Relaxed structures from a DFT study of these cases:
- a Si vacancy with added H near the interface of amorphous SiO2 on amorphous InGaZnO4
- a Si vacancy near the interface of amorphous SiO2 on amorphous InGaZnO4

They can include metastable forms and reference structures, such as a clean host or a free molecule. Learned potentials proposed many of the starting structures, and made any amorphous part.

A periodic cell (Ga20In20O150Si34Zn20, charge +1, net moment 1 μB), relaxed in r2SCAN:
244
Lattice="11 0 0 0 11 0 0 0 26.3236" pbc="T T T"
Si 9.353 10.077 0.036
O 7.66 9.986 0.091
O 9.816 0.548 0.345
O 6.771 1.906 0.403
O 4.664 3.744 0.545
Zn 0.483 5.801 0.544
O 1.551 7.518 0.482
Zn 8.887 2.13 0.592
Ga 6.32 0.166 0.701
O 2.177 2.547 0.695
O 2.205 10.492 0.793
In 5.41 5.801 0.903
O 9.582 6.044 0.95
O 6.67 7.458 1.1
O 10.011 9.032 1.112
In 8.649 7.564 1.891
Ga 0.89 8.713 1.908
Zn 2.99 3.909 1.977
O 9.03 3.295 2.103
In 1.92 1.04 2.171
O 1.072 4.776 2.161
O 6.039 10.779 2.446
O 4.276 5.431 2.641
Zn 4.607 9.396 2.708
Ga 10.674 3.66 2.799
O 2.669 8.472 2.821
O 5.959 2.875 3.116
O 10.902 7.506 3.076
O 0.708 10.262 3.115
O 0.419 2.045 3.234
O 3.514 10.943 3.345
O 3.12 2.534 3.412
Zn 7.828 2.572 3.402
O 8.121 8.556 3.631
Zn 3.639 7.007 3.725
Ga 5.536 4.542 3.76
Zn 7.433 10.327 3.791
O 6.99 5.674 3.859
Zn 0.78 5.946 3.872
In 5.032 1.242 4.014
O 8.52 0.907 4.122
Ga 2.228 9.871 4.131
O 5.094 8.246 4.253
O 10.316 4.603 4.409
In 10.597 0.65 4.569
Zn 6.811 7.445 4.835
In 9.909 8.231 4.786
O 2.375 6.192 4.938
Ga 2.502 2.21 5.138
In 8.36 4.968 5.34
O 6.221 10.921 5.25
O 1.665 0.564 5.385
O 4.741 4.6 5.412
O 7.266 3.182 5.518
O 2.582 9.068 5.705
O 10.078 10.002 5.748
O 8.569 6.974 5.85
O 4.174 1.843 5.913
Zn 5.051 9.39 5.932
O 1.78 3.606 6.118
O 0.174 7.137 6.115
O 10.1 1.913 6.211
Zn 10.832 3.714 6.184
Ga 3.104 4.959 6.244
In 7.914 1.238 6.268
Ga 1.916 7.549 6.487
Ga 5.603 3.533 6.725
O 6.168 7.992 6.904
O 9.461 4.789 7.231
In 2.01 10.547 7.264
O 3.131 6.448 7.396
O 6.134 1.867 7.536
Ga 9.941 6.676 7.457
O 4.218 10.181 7.537
O 6.552 4.92 7.642
Ga 4.516 1.006 7.7
Zn 9.852 9.97 7.671
O 3.917 3.957 7.779
O 7.858 10.67 7.833
Zn 5.283 6.522 7.98
Ga 7.407 8.81 7.995
Zn 10.475 1.77 8.217
O 1.62 8.656 8.194
O 8.578 2.197 8.333
O 9.159 8.2 8.254
O 0.276 0.02 8.405
O 2.763 1.306 8.36
Ga 7.947 3.974 8.519
Ga 2.487 3.117 8.568
O 0.337 6.206 8.729
O 0.649 3.293 8.832
Ga 7.054 1.177 9.189
In 2.236 6.999 9.384
O 4.399 7.549 9.463
O 5.12 0.661 9.642
Ga 10.753 4.729 9.609
O 6.78 8.882 9.739
In 4.729 9.58 9.671
O 6.801 3.073 9.84
O 8.906 4.96 9.798
Zn 0.852 9.64 9.895
O 3.269 3.155 10.357
Zn 5.139 3.857 10.424
O 2.812 10.133 10.698
O 6.088 5.679 10.752
O 3.168 5.82 10.838
O 10.266 10.248 10.844
O 7.649 0.486 10.861
In 3.131 1.146 10.909
In 8.341 9.448 10.989
Ga 7.891 5.771 11.127
O 1.247 8.035 11.087
O 9.737 2.431 11.338
Ga 4.702 6.767 11.262
O 0.347 4.978 11.368
Zn 2.208 4.324 11.527
O 8.783 7.314 11.619
In 7.705 2.441 11.697
Ga 10.55 0.838 11.751
O 1.257 1.524 11.928
O 4.683 8.584 11.969
O 5.661 2.816 12.195
In 0.129 6.895 12.408
Zn 10.125 3.94 12.534
O 7.934 4.468 12.483
In 2.576 8.915 12.58
O 3.599 1.437 13.06
O 4.648 5.854 13.205
O 7.356 9.328 13.164
Ga 5.53 9.604 13.29
O 9.877 0.019 13.38
Si 5.107 1.9 13.444
O 5.897 0.444 13.495
O 2.459 4.266 13.462
O 2.171 6.924 13.454
Zn 8.366 7.691 13.551
O 10.052 5.613 13.71
O 10.227 8.356 13.688
Zn 7.896 0.13 13.798
In 6.279 4.564 13.829
O 1.303 10.041 13.752
In 1.79 2.219 13.881
Si 3.146 5.691 13.903
O 8.171 2.025 13.96
O 10.752 2.83 14.061
Si 10.759 9.83 14.11
O 4.089 9.331 14.443
O 7.286 6.413 14.598
O 5.344 2.911 14.678
Si 9.397 2.535 14.897
Si 9.562 5.426 15.224
O 8.887 3.979 15.483
O 3.415 5.704 15.517
O 8.361 6.512 15.645
O 10.347 10.004 15.694
O 2.152 2.22 15.86
Si 3.988 9.801 15.993
O 9.753 1.561 16.141
O 10.811 5.706 16.19
O 5.387 10.54 16.305
O 2.735 10.715 16.384
O 7.901 10.805 16.426
Si 9.517 0.031 16.605
Si 2.456 1.195 17.024
Si 3.456 5.08 16.991
O 3.903 8.515 16.986
O 4.548 3.917 17.096
Si 6.526 0.221 17.203
O 6.306 1.819 17.313
O 1.951 4.68 17.47
Si 0.531 5.447 17.586
O 3.769 1.573 17.924
Si 5.008 2.607 17.912
O 1.249 1.081 18.096
O 3.992 6.189 18.085
O 0.872 6.955 18.142
O 9.935 10.834 18.146
Si 4.189 7.738 18.331
O 10.511 4.676 18.567
O 6.514 10.615 18.71
O 8.544 8.107 18.936
Si 10.945 0.797 18.974
O 5.519 8.204 19.128
O 10.1 2.137 19.288
O 5.426 3.088 19.407
O 8.597 7.005 19.421
O 2.906 8.143 19.486
Si 1.355 7.354 19.599
Si 10.3 3.645 19.799
Si 5.904 9.665 19.84
O 0.394 8.43 20.278
O 0.38 0.067 20.35
O 3.128 3.842 20.387
O 4.41 10.091 20.378
O 1.661 6.079 20.489
O 0.631 3.656 20.691
Si 4.718 3.807 20.657
O 9.059 4.114 20.729
O 5.14 5.373 20.829
Si 3.481 8.927 20.965
Si 1.87 4.57 21.065
O 6.786 9.672 21.17
Si 0.655 9.75 21.211
O 2.216 9.581 21.651
O 4.144 7.706 21.754
O 5.008 3.004 22.017
Si 5.062 6.385 22.088
Si 8.829 3.926 22.326
O 6.56 6.88 22.328
O 7.564 2.973 22.574
O 2.019 4.768 22.64
O 10.828 9.75 22.557
Si 6.79 10.303 22.71
O 6.09 0.766 22.752
O 8.946 7.988 22.789
Si 6.125 2.359 22.994
O 10.193 3.387 22.988
O 8.367 10.562 23.005
O 8.563 5.366 23.073
Si 7.89 6.854 23.22
Si 9.466 9.434 23.344
O 4.434 5.596 23.363
O 6.126 9.283 23.739
Si 2.958 5.103 23.904
O 5.756 2.761 24.513
Si 10.61 3.427 24.568
O 2.376 6.408 24.669
O 0.791 2.348 24.773
O 2.994 3.738 24.769
O 7.594 6.944 24.807
O 9.764 9.432 24.914
O 2.851 9.126 25.038
O 3.047 0.964 25.077
O 10.952 4.924 25.132
O 9.177 3.158 25.312
Si 2.287 2.394 25.411
In 8.723 5.248 25.632
In 6.191 8.47 25.62
Si 2.761 7.621 25.69
Si 3.211 10.517 25.855
Si 5.96 3.192 26.071
O 6.862 4.558 26.2
O 4.309 7.303 26.164
O 4.83 10.322 26.254

A periodic cell (Ga20In20O150Si34Zn20, charge +2), relaxed in r2SCAN:
244
Lattice="11 0 0 0 11 0 0 0 26.3236" pbc="T T T"
Si 9.357 10.086 0.039
O 7.662 9.983 0.106
O 9.815 0.553 0.379
O 6.764 1.905 0.418
Zn 0.478 5.803 0.54
O 1.558 7.511 0.493
Zn 8.882 2.137 0.584
O 4.665 3.75 0.554
Ga 6.319 0.162 0.705
O 2.177 2.541 0.702
O 2.184 10.472 0.805
In 5.415 5.803 0.895
O 9.574 6.046 0.951
O 6.66 7.469 1.109
O 10.023 9.035 1.107
In 8.646 7.58 1.866
Ga 0.905 8.728 1.891
Zn 3.004 3.904 1.966
O 9.045 3.289 2.11
In 1.918 1.039 2.172
O 1.079 4.775 2.163
O 6.041 10.784 2.457
O 4.289 5.437 2.646
Zn 4.609 9.401 2.702
Ga 10.686 3.66 2.802
O 2.689 8.477 2.824
O 5.969 2.874 3.134
O 10.925 7.517 3.074
O 0.713 10.263 3.127
O 0.44 2.054 3.262
O 3.514 10.948 3.349
O 3.133 2.539 3.416
Zn 7.835 2.566 3.39
O 8.132 8.56 3.62
Zn 3.65 7.008 3.725
Ga 5.54 4.543 3.764
Zn 7.439 10.33 3.792
O 6.995 5.672 3.866
Zn 0.796 5.951 3.853
In 5.033 1.241 4.016
O 8.524 0.912 4.134
Ga 2.235 9.867 4.133
O 5.105 8.253 4.26
O 10.326 4.608 4.413
In 10.603 0.65 4.574
Zn 6.823 7.449 4.821
In 9.921 8.234 4.771
O 2.382 6.195 4.942
Ga 2.503 2.211 5.136
In 8.371 4.971 5.335
O 6.228 10.926 5.256
O 1.669 0.566 5.397
O 4.748 4.605 5.419
O 7.271 3.192 5.537
O 2.583 9.07 5.71
O 10.069 10.001 5.745
O 8.576 6.979 5.839
O 4.175 1.843 5.917
Zn 5.062 9.393 5.936
O 1.787 3.605 6.128
O 0.177 7.151 6.116
O 10.106 1.916 6.215
Zn 10.838 3.716 6.182
Ga 3.11 4.961 6.245
In 7.918 1.245 6.269
Ga 1.921 7.547 6.484
Ga 5.611 3.539 6.729
O 6.175 7.998 6.917
O 9.465 4.797 7.231
In 2.014 10.547 7.267
O 3.133 6.45 7.4
Ga 9.943 6.683 7.45
O 6.136 1.87 7.541
O 4.223 10.182 7.538
Ga 4.517 1.008 7.698
O 6.55 4.926 7.656
Zn 9.859 9.971 7.667
O 3.921 3.959 7.782
O 7.864 10.677 7.83
Zn 5.291 6.528 7.991
Ga 7.414 8.82 8
Zn 10.478 1.773 8.218
O 9.162 8.204 8.248
O 1.624 8.664 8.202
O 8.582 2.203 8.33
O 0.279 0.023 8.404
O 2.765 1.305 8.364
Ga 7.949 3.977 8.523
Ga 2.488 3.117 8.559
O 0.342 6.213 8.723
O 0.653 3.3 8.832
Ga 7.057 1.183 9.187
In 2.239 7.006 9.384
O 4.4 7.557 9.466
O 5.118 0.661 9.643
Ga 10.755 4.739 9.604
O 6.784 8.895 9.742
In 4.733 9.584 9.673
O 6.808 3.072 9.842
O 8.909 4.968 9.797
Zn 0.845 9.636 9.899
O 3.27 3.154 10.35
Zn 5.144 3.851 10.424
O 6.085 5.683 10.732
O 2.819 10.135 10.702
O 7.648 0.485 10.85
O 3.167 5.82 10.828
O 10.257 10.248 10.837
In 3.124 1.149 10.902
In 8.332 9.456 11.011
Ga 7.885 5.774 11.123
O 1.256 8.039 11.094
O 9.733 2.43 11.328
Ga 4.701 6.763 11.264
O 0.353 4.983 11.362
Zn 2.213 4.322 11.522
O 8.753 7.327 11.614
In 7.704 2.43 11.706
Ga 10.54 0.836 11.754
O 1.25 1.521 11.918
O 4.689 8.581 11.968
O 5.659 2.808 12.185
In 0.163 6.888 12.428
Zn 10.126 3.941 12.521
O 7.925 4.47 12.475
In 2.585 8.923 12.59
O 3.595 1.435 13.044
O 4.657 5.841 13.189
O 7.355 9.329 13.175
Ga 5.53 9.6 13.298
O 9.855 0.009 13.369
Si 5.103 1.895 13.435
O 2.189 6.921 13.449
O 5.892 0.44 13.489
O 2.461 4.262 13.452
Zn 8.373 7.69 13.551
O 10.05 5.615 13.695
O 10.234 8.353 13.675
O 1.294 10.052 13.732
In 6.287 4.555 13.838
Zn 7.88 0.123 13.874
O 8.168 2.025 13.946
In 1.786 2.211 13.878
Si 3.158 5.681 13.9
O 10.748 2.83 14.045
Si 10.754 9.832 14.101
O 4.076 9.327 14.431
O 7.268 6.408 14.579
O 5.344 2.909 14.667
Si 9.393 2.538 14.884
Si 9.558 5.429 15.212
O 8.873 3.984 15.457
O 3.434 5.689 15.507
O 8.346 6.515 15.612
O 10.343 10.006 15.683
O 2.153 2.199 15.849
Si 3.982 9.787 15.992
O 9.751 1.565 16.124
O 10.795 5.715 16.185
O 5.385 10.53 16.281
O 2.727 10.696 16.382
O 7.892 10.818 16.374
Si 9.511 0.036 16.593
Si 2.444 1.177 17.023
Si 3.451 5.067 16.987
O 3.914 8.497 16.976
O 4.533 3.896 17.092
Si 6.519 0.21 17.188
O 6.29 1.803 17.312
O 1.937 4.676 17.443
Si 0.521 5.448 17.581
O 3.754 1.555 17.926
Si 4.993 2.59 17.919
O 1.225 1.066 18.079
O 3.985 6.174 18.08
O 0.871 6.952 18.138
O 9.903 10.841 18.137
Si 4.19 7.723 18.329
O 10.501 4.676 18.56
O 6.531 10.581 18.683
Si 10.925 0.796 18.969
O 5.523 8.182 19.123
O 8.517 8.152 19.081
O 10.088 2.142 19.28
O 5.415 3.077 19.41
O 8.637 7.044 19.547
O 2.907 8.135 19.477
Si 1.354 7.349 19.596
Si 10.292 3.648 19.796
Si 5.915 9.646 19.827
O 0.357 0.065 20.343
O 0.396 8.43 20.272
O 3.123 3.84 20.389
O 4.418 10.083 20.351
O 1.657 6.076 20.489
O 0.624 3.655 20.686
Si 4.712 3.805 20.66
O 9.055 4.121 20.732
O 5.136 5.372 20.828
Si 3.483 8.93 20.951
Si 1.863 4.567 21.066
O 6.783 9.672 21.168
Si 0.654 9.751 21.203
O 2.219 9.596 21.631
O 4.141 7.711 21.75
O 5.004 3.01 22.024
Si 5.055 6.387 22.084
Si 8.828 3.931 22.328
O 6.553 6.881 22.334
O 7.562 2.98 22.581
O 2.01 4.76 22.644
O 10.833 9.743 22.555
Si 6.79 10.309 22.705
O 6.09 0.77 22.752
O 8.942 7.992 22.802
Si 6.123 2.363 22.996
O 10.193 3.391 22.99
O 8.369 10.567 22.997
O 8.561 5.369 23.087
Si 7.883 6.857 23.223
Si 9.468 9.442 23.34
O 4.425 5.598 23.361
O 6.128 9.295 23.744
Si 2.955 5.093 23.902
O 5.757 2.761 24.521
Si 10.607 3.425 24.568
O 2.372 6.391 24.683
O 0.784 2.343 24.784
O 2.994 3.727 24.772
O 7.585 6.945 24.814
O 9.765 9.456 24.914
O 2.849 9.116 25.047
O 3.04 0.951 25.098
O 10.947 4.92 25.141
O 9.171 3.158 25.31
Si 2.283 2.387 25.414
In 8.723 5.25 25.619
In 6.189 8.471 25.615
Si 2.762 7.608 25.692
Si 3.2 10.503 25.868
Si 5.96 3.191 26.075
O 6.867 4.554 26.216
O 4.313 7.297 26.164
O 4.817 10.309 26.288

A periodic cell (Ga20In20O150Si34Zn20, charge +2), relaxed in r2SCAN:
244
Lattice="11 0 0 0 11 0 0 0 26.3236" pbc="T T T"
O 4.744 10.33 0.038
Si 9.296 10.108 0.081
O 7.603 9.998 0.157
O 9.747 0.578 0.426
O 6.715 1.93 0.429
Zn 0.442 5.824 0.534
O 1.537 7.522 0.508
Zn 8.835 2.179 0.59
O 4.622 3.779 0.568
Ga 6.27 0.19 0.72
O 2.144 2.55 0.709
O 2.102 10.46 0.823
In 5.381 5.833 0.887
O 9.536 6.065 0.957
O 6.613 7.509 1.126
O 9.988 9.07 1.153
In 8.604 7.6 1.864
Ga 0.912 8.765 1.881
Zn 3.014 3.91 1.955
O 9.064 3.296 2.14
In 1.928 1.052 2.183
O 1.089 4.791 2.156
O 6.056 10.818 2.49
O 4.312 5.458 2.671
Zn 4.634 9.409 2.694
Ga 10.713 3.669 2.812
O 2.728 8.49 2.83
O 10.974 7.535 3.083
O 6.003 2.898 3.155
O 0.729 10.265 3.171
O 0.468 2.068 3.295
O 3.529 10.962 3.349
O 3.162 2.55 3.419
Zn 7.865 2.591 3.436
O 8.153 8.576 3.641
Zn 3.688 7.029 3.742
Ga 5.576 4.572 3.769
Zn 0.851 5.968 3.834
Zn 7.476 10.349 3.793
O 7.035 5.695 3.894
In 5.059 1.252 4.01
Ga 2.272 9.863 4.142
O 8.561 0.928 4.158
O 5.144 8.276 4.281
O 10.373 4.624 4.427
In 10.646 0.648 4.595
In 9.966 8.249 4.766
Zn 6.866 7.466 4.851
O 2.42 6.207 4.962
Ga 2.546 2.213 5.144
In 8.423 4.991 5.348
O 6.279 10.946 5.269
O 1.704 0.574 5.426
O 4.806 4.617 5.437
O 7.339 3.2 5.549
O 2.627 9.082 5.731
O 10.042 10.019 5.756
O 4.222 1.837 5.923
O 8.637 6.994 5.855
Zn 5.124 9.402 5.948
O 1.838 3.616 6.121
O 0.228 7.213 6.146
O 10.157 1.927 6.24
Zn 10.897 3.734 6.184
In 7.957 1.239 6.284
Ga 3.162 4.962 6.259
Ga 1.983 7.544 6.495
Ga 5.676 3.553 6.742
O 6.248 8.009 6.934
O 9.532 4.811 7.243
In 2.096 10.552 7.287
O 3.192 6.454 7.415
Ga 10.009 6.697 7.466
O 6.2 1.888 7.559
O 4.304 10.184 7.553
Ga 4.593 1.01 7.707
O 6.626 4.928 7.674
Zn 9.919 9.97 7.68
O 3.979 3.96 7.785
O 7.914 10.692 7.861
Zn 5.378 6.525 8.006
Ga 7.479 8.827 8.033
Zn 10.554 1.774 8.23
O 8.668 2.212 8.334
O 9.229 8.212 8.278
O 1.716 8.68 8.259
O 0.344 0.023 8.405
O 2.847 1.297 8.389
Ga 8.037 3.989 8.54
Ga 2.577 3.108 8.598
O 0.43 6.22 8.725
O 0.737 3.293 8.834
Ga 7.136 1.168 9.212
In 2.334 6.991 9.413
O 4.491 7.549 9.471
Ga 10.858 4.742 9.609
O 5.209 0.653 9.661
In 4.812 9.576 9.703
O 9.013 4.967 9.816
O 6.866 8.895 9.777
O 6.93 3.056 9.864
Zn 0.922 9.6 9.914
O 3.382 3.142 10.37
Zn 5.268 3.839 10.482
O 6.192 5.674 10.734
O 2.908 10.128 10.74
O 10.348 10.23 10.825
O 7.753 0.468 10.863
In 3.238 1.141 10.948
O 3.289 5.82 10.864
O 1.343 8.021 11.132
In 8.421 9.43 11.064
Ga 7.989 5.76 11.152
O 9.858 2.385 11.343
O 0.502 4.958 11.348
Ga 4.823 6.769 11.276
Zn 2.358 4.31 11.566
O 8.799 7.324 11.681
Ga 10.654 0.786 11.805
In 7.831 2.41 11.751
O 1.367 1.461 11.967
O 4.794 8.583 11.964
O 5.782 2.799 12.177
Zn 10.349 3.855 12.528
O 8.042 4.462 12.499
In 0.315 6.83 12.499
In 2.673 8.924 12.633
O 3.732 1.464 13.078
O 4.828 5.845 13.253
O 7.422 9.28 13.263
Ga 5.606 9.627 13.297
O 9.908 10.905 13.356
O 6.018 0.457 13.463
Si 5.245 1.929 13.454
O 2.615 4.229 13.489
O 2.341 6.893 13.451
Zn 8.445 7.666 13.64
O 10.357 5.449 13.737
O 10.329 8.263 13.73
O 1.346 10.001 13.804
O 8.305 1.97 13.937
In 1.921 2.149 13.94
In 6.498 4.63 13.937
Si 3.309 5.657 13.935
Zn 7.953 0.08 13.988
O 10.884 2.704 14.055
Si 10.802 9.763 14.15
O 4.122 9.369 14.387
O 5.524 2.955 14.675
O 7.992 6.154 14.76
Si 9.523 2.468 14.898
Si 9.441 5.409 15.073
O 8.994 3.9 15.459
O 3.547 5.684 15.535
O 10.285 9.935 15.702
O 2.236 1.882 15.888
Si 4.122 9.71 15.993
O 9.844 1.498 16.143
O 5.383 10.705 16.157
O 10.331 5.992 16.284
O 7.874 10.887 16.379
O 2.798 10.384 16.592
Si 9.506 10.996 16.633
O 4.492 8.358 16.794
Si 3.297 5.112 17.024
Si 2.467 0.913 17.12
Si 6.478 0.27 17.19
O 4.217 3.8 17.186
O 1.696 4.919 17.243
O 6.28 6.512 17.171
O 6.22 1.858 17.377
Si 0.254 5.626 17.561
O 7.518 4.728 17.811
Si 4.991 7.353 17.925
O 3.739 1.386 18.035
Si 4.857 2.548 17.986
O 1.202 0.872 18.118
O 3.877 6.202 18.11
O 7.053 5.751 18.239
O 0.54 7.066 18.237
O 9.844 10.774 18.179
O 10.389 4.655 18.523
O 6.437 10.517 18.62
Si 10.879 0.725 19.014
O 10.07 2.113 19.212
O 5.659 8.074 19.208
O 5.317 3.096 19.441
O 2.573 8.216 19.536
Si 1.154 7.434 19.672
Si 10.245 3.616 19.756
Si 5.83 9.613 19.818
O 4.318 10.008 20.243
O 0.242 0.068 20.43
O 3.052 3.959 20.402
O 1.406 6.072 20.484
O 0.159 8.423 20.477
O 0.57 3.604 20.659
Si 4.632 3.854 20.686
O 9 4.077 20.702
O 5.162 5.388 20.819
Si 3.3 8.897 20.827
Si 1.736 4.611 21.06
O 6.692 9.75 21.166
Si 0.579 9.761 21.309
O 4.037 7.719 21.679
O 2.159 9.649 21.681
O 4.905 3.045 22.049
Si 4.97 6.444 22.04
Si 8.761 3.953 22.301
O 6.461 6.95 22.357
O 7.482 3.024 22.576
O 1.889 4.767 22.652
O 10.791 9.837 22.691
Si 6.709 10.352 22.706
O 6.012 0.815 22.778
O 8.871 8.039 22.824
Si 6.046 2.406 23
O 10.119 3.42 22.991
O 8.497 5.408 23.031
O 8.287 10.603 23.024
Si 7.813 6.891 23.204
O 4.329 5.62 23.302
Si 9.393 9.486 23.378
O 6.053 9.351 23.77
Si 2.88 5.102 23.873
O 5.706 2.811 24.535
Si 10.546 3.45 24.561
O 2.318 6.386 24.703
O 0.721 2.37 24.803
O 2.94 3.738 24.761
O 7.524 6.946 24.809
O 9.653 9.457 24.963
O 2.973 0.954 25.123
O 10.882 4.947 25.141
O 2.808 9.125 25.064
O 9.113 3.187 25.317
Si 2.228 2.404 25.413
In 8.679 5.288 25.605
In 6.153 8.493 25.606
Si 2.728 7.611 25.688
Si 3.138 10.508 25.888
Si 5.919 3.22 26.086
O 4.283 7.308 26.152
O 6.839 4.573 26.255

A periodic cell (Ga20In20O150Si34Zn20), relaxed in r2SCAN:
244
Lattice="11 0 0 0 11 0 0 0 26.3236" pbc="T T T"
O 4.766 10.332 0.025
Si 9.304 10.103 0.094
O 7.612 9.992 0.174
O 9.752 0.577 0.412
O 6.725 1.923 0.411
O 1.554 7.516 0.512
Zn 8.847 2.179 0.616
O 4.64 3.774 0.558
Zn 0.457 5.816 0.563
Ga 6.28 0.188 0.734
O 2.165 2.552 0.715
O 2.128 10.473 0.823
In 5.398 5.821 0.902
O 9.552 6.066 0.964
O 6.642 7.487 1.125
O 9.999 9.067 1.162
In 8.628 7.591 1.894
Ga 0.929 8.749 1.91
Zn 3.014 3.912 1.982
In 1.938 1.052 2.198
O 9.05 3.307 2.155
O 1.087 4.787 2.178
O 6.068 10.807 2.497
O 4.322 5.445 2.675
Zn 4.648 9.403 2.735
Ga 10.7 3.67 2.835
O 2.734 8.489 2.839
O 10.969 7.522 3.091
O 6 2.885 3.152
O 0.741 10.263 3.165
O 0.444 2.053 3.264
O 3.153 2.543 3.424
O 3.544 10.959 3.355
Zn 7.87 2.587 3.472
O 8.158 8.568 3.658
Ga 5.586 4.557 3.787
Zn 3.691 7.023 3.76
Zn 7.479 10.343 3.828
O 7.043 5.683 3.91
Zn 0.837 5.958 3.891
In 5.077 1.241 4.037
O 8.565 0.916 4.179
Ga 2.274 9.877 4.158
O 5.152 8.258 4.297
O 10.362 4.617 4.449
In 10.647 0.661 4.614
In 9.968 8.244 4.787
Zn 6.868 7.45 4.883
O 2.431 6.203 4.962
Ga 2.567 2.219 5.165
O 6.268 10.925 5.29
O 1.722 0.576 5.413
O 4.806 4.615 5.446
In 8.414 4.978 5.4
O 7.333 3.191 5.541
O 2.622 9.075 5.731
O 10.123 10.004 5.772
O 4.242 1.848 5.928
O 8.635 6.987 5.865
Zn 5.126 9.381 5.981
O 1.84 3.63 6.101
O 0.231 7.166 6.13
O 10.16 1.933 6.243
Zn 10.902 3.73 6.229
In 7.973 1.256 6.326
Ga 3.164 4.976 6.277
Ga 1.967 7.561 6.535
Ga 5.655 3.548 6.768
O 6.255 7.993 6.969
O 9.536 4.815 7.286
In 2.089 10.554 7.295
O 3.157 6.45 7.434
Ga 10.015 6.702 7.482
O 6.202 1.898 7.578
O 4.289 10.17 7.563
Ga 4.607 0.99 7.734
O 6.644 4.921 7.674
Zn 9.931 9.981 7.704
O 3.971 3.964 7.789
O 7.942 10.685 7.854
Ga 7.489 8.84 8.047
Zn 5.457 6.514 8.139
O 1.697 8.671 8.242
O 2.849 1.304 8.349
Zn 10.542 1.775 8.252
O 9.236 8.215 8.269
O 0.354 0.034 8.418
O 8.649 2.212 8.364
Ga 2.574 3.1 8.611
Ga 8.016 3.985 8.613
O 0.411 6.237 8.742
O 0.727 3.311 8.802
Ga 7.129 1.212 9.284
In 2.335 6.994 9.427
O 4.474 7.557 9.503
O 5.215 0.638 9.642
Ga 10.827 4.745 9.597
In 4.816 9.571 9.74
O 6.876 8.905 9.789
O 6.906 3.087 9.908
O 8.989 4.959 9.893
Zn 0.941 9.635 9.942
O 3.364 3.119 10.366
Zn 5.248 3.86 10.56
O 6.18 5.72 10.66
O 3.3 5.778 10.836
O 2.908 10.145 10.754
O 10.34 10.249 10.838
O 7.746 0.497 10.915
In 3.249 1.148 11.015
O 1.362 8.029 11.124
In 8.41 9.461 11.097
O 0.521 4.95 11.305
Ga 7.942 5.743 11.256
O 9.782 2.409 11.381
Ga 4.803 6.731 11.359
Zn 2.351 4.291 11.563
O 8.831 7.31 11.691
Ga 10.618 0.816 11.807
O 1.328 1.538 11.948
In 7.753 2.456 11.855
O 5.629 2.52 12.038
O 4.782 8.578 11.992
In 0.282 6.831 12.439
Zn 10.459 3.801 12.52
O 7.805 4.483 12.619
In 2.667 8.913 12.663
O 3.658 1.315 13.16
O 4.796 5.848 13.232
O 7.426 9.281 13.247
Si 5.181 1.846 13.447
O 2.309 6.878 13.427
Ga 5.596 9.564 13.37
O 9.884 10.918 13.36
O 5.98 0.386 13.545
O 2.597 4.21 13.477
O 10.43 5.392 13.674
Zn 8.505 7.738 13.657
O 10.403 8.295 13.715
O 1.357 10.087 13.766
Si 3.288 5.649 13.919
Zn 7.926 0.086 14.008
O 8.272 1.976 14.005
In 1.909 2.139 13.982
O 10.867 2.641 14.066
Si 10.824 9.805 14.137
In 6.514 4.72 14.34
O 4.114 9.258 14.454
O 5.445 2.911 14.594
O 8.213 6.277 14.771
Si 9.509 2.484 14.933
Si 9.568 5.435 15.054
O 9.057 3.947 15.461
O 3.508 5.672 15.517
O 10.322 9.97 15.697
O 2.089 2.031 15.969
Si 4.037 9.714 16.037
O 9.812 1.518 16.192
O 10.564 5.945 16.212
O 5.383 10.598 16.2
O 6.292 4.906 16.421
O 2.712 10.529 16.418
O 7.879 10.854 16.379
Si 9.507 10.997 16.638
O 6.314 7.209 16.679
Si 3.415 5.119 17.031
Si 2.426 0.986 17.114
O 6.976 5.897 17.06
O 4.144 8.487 17.056
Si 6.477 0.228 17.19
O 4.084 3.673 17.158
O 6.21 1.815 17.336
O 1.833 5.045 17.419
Si 0.33 5.627 17.587
Si 5.116 7.428 17.794
Si 4.854 2.514 17.948
O 3.751 1.323 18.014
O 4.212 6.116 18.047
O 1.211 0.877 18.174
O 9.856 10.755 18.184
O 0.426 7.073 18.311
O 10.452 4.596 18.485
O 6.475 10.536 18.652
Si 10.873 0.709 19.035
O 10.049 2.085 19.248
O 5.756 8.052 19.169
O 5.304 3.067 19.407
O 2.533 8.139 19.563
Si 10.277 3.599 19.74
Si 1.093 7.412 19.723
Si 5.864 9.566 19.796
O 4.335 9.937 20.208
O 3.084 4.013 20.411
O 0.234 0.053 20.457
O 1.323 6.048 20.542
O 0.137 8.418 20.549
O 0.608 3.55 20.648
Si 4.667 3.85 20.654
O 9.056 4.096 20.702
O 5.241 5.357 20.836
Si 3.31 8.845 20.802
Si 1.74 4.592 21.07
O 6.693 9.73 21.172
Si 0.602 9.759 21.341
O 4.049 7.678 21.671
O 2.19 9.633 21.668
O 4.929 3.018 22.016
Si 5.002 6.419 22.032
Si 8.791 3.958 22.291
O 6.474 6.957 22.386
O 7.509 3.028 22.558
O 1.896 4.735 22.667
O 10.838 9.847 22.742
Si 6.734 10.343 22.699
O 6.05 0.812 22.782
O 8.904 8.036 22.826
Si 6.071 2.406 22.978
O 10.139 3.422 23.002
O 8.52 5.409 23.03
O 8.318 10.595 23.005
Si 7.84 6.892 23.207
O 4.347 5.597 23.295
Si 9.421 9.484 23.386
O 6.091 9.356 23.786
Si 2.899 5.094 23.87
O 5.729 2.822 24.513
Si 10.564 3.451 24.573
O 2.344 6.388 24.696
O 0.74 2.371 24.81
O 2.959 3.737 24.771
O 7.561 6.949 24.814
O 9.648 9.445 24.975
O 2.992 0.957 25.121
O 2.825 9.123 25.072
O 10.905 4.947 25.154
O 9.135 3.186 25.332
Si 2.248 2.405 25.423
In 8.698 5.286 25.617
In 6.181 8.486 25.617
Si 2.747 7.606 25.693
Si 3.16 10.51 25.892
Si 5.933 3.218 26.07
O 6.853 4.571 26.244
O 4.302 7.302 26.159
